Simulation summary

Mg2Pd5As (Pbam) | r2SCAN | absorption cross section per unit volume of a small sphere in water from 400 to 700 nm: 18 μm²/μm³ | absorption cross section per unit volume of a small sphere in water from 700 to 1350 nm: 4.7 μm²/μm³
Y<sub>3</sub>RhIr<sub>2</sub>ZnSn<sub>2</sub> (No. 38) | r2SCAN | absorption cross section per unit volume of a small sphere in water from 400 to 700 nm: 15 μm²/μm³ | absorption cross section per unit volume of a small sphere in water from 700 to 1350 nm: 6.2 μm²/μm³
Hf<sub>4</sub>InC<sub>2</sub>Te (No. 187) | r2SCAN | absorption cross section per unit volume of a small sphere in water from 400 to 700 nm: 18 μm²/μm³ | absorption cross section per unit volume of a small sphere in water from 700 to 1350 nm: 5.7 μm²/μm³
Sc<sub>4</sub>NiRh<sub>2</sub> (No. 166) | r2SCAN | absorption cross section per unit volume of a small sphere in water from 400 to 700 nm: 19 μm²/μm³ | absorption cross section per unit volume of a small sphere in water from 700 to 1350 nm: 5.7 μm²/μm³
BaMg<sub>2</sub>PtAl (No. 123) | r2SCAN | absorption cross section per unit volume of a small sphere in water from 400 to 700 nm: 14 μm²/μm³ | absorption cross section per unit volume of a small sphere in water from 700 to 1350 nm: 4.7 μm²/μm³
MoPt<sub>2</sub> (No. 71) | r2SCAN | absorption cross section per unit volume of a small sphere in water from 400 to 700 nm: 6.9 μm²/μm³ | absorption cross section per unit volume of a small sphere in water from 700 to 1350 nm: 3.1 μm²/μm³
KCo<sub>2</sub>S<sub>2</sub> (No. 139) | r2SCAN | absorption cross section per unit volume of a small sphere in water from 400 to 700 nm: 17 μm²/μm³ | absorption cross section per unit volume of a small sphere in water from 700 to 1350 nm: 6.1 μm²/μm³
LaRhGa<sub>2</sub>Al<sub>4</sub> (No. 123) | r2SCAN | absorption cross section per unit volume of a small sphere in water from 400 to 700 nm: 15 μm²/μm³ | absorption cross section per unit volume of a small sphere in water from 700 to 1350 nm: 5.7 μm²/μm³